Simulation summary

* TaW2Cr [Imm2]: DFT-HSE06 calculated band gap 0.00 eV
* ordered Rb0.75K0.25H [Pm-3m]: DD-r2SCANH calculated band gap 5.31 eV
* ScCuOS [P4/nmm], at p = 5 GPa: DFT-PBEsol calculated band gap 1.68 eV
* GaAl2B2N5 [Imm2], at p = 4 GPa: DFT-HSE06 calculated band gap 4.02 eV
* InGa3As4 [Amm2]: DFT-r2SCAN calculated band gap 0.40 eV; vs experimental value: In0.25Ga0.75As (alloy, F-43m): band gap = 1.18 eV (film, strained on GaAs, optical measurement)
* CoNiMn2 [P4/mmm]: DFT-HSE06 calculated band gap 0.00 eV
* TiWCrC3 [P3m1]: N12 calculated band gap 0.00 eV
* CoSi2Al6 [P-62m], on the lattice of CoGa2Al6: DFT-HSE06 calculated band gap 0.00 eV
* CoNiZn2 [P4/mmm]: optB88-vdW calculated band gap 0.00 eV
* Ba3PbZr2O9 [P-3m1]: DFT-PBEsol calculated band gap 2.94 eV
* NbInPb [Cmcm]: DFT (LDA) calculated band gap 0.00 eV
* RhPdZnAl [P4mm], at 3 GPa: rSCAN calculated band gap 0.00 eV